At the optB88-vdW//rev-vdW-DF2 level, CHCCHCCCH(ads) on Ru(10-11) (remark: the same calculation in rev-vdW-DF2 missed its lab check) shows an energy of formation from CH4(g) and H2(g) of 5.45 eV. According to optB88-vdW//rev-vdW-DF2, cyclo-C(CCH)CCHCHCHCH adsorbed on Mo(110) (remark: the same calculation in rev-vdW-DF2 missed its lab check) has an energy of formation from CH4(g) and H2(g) of 6.45 eV.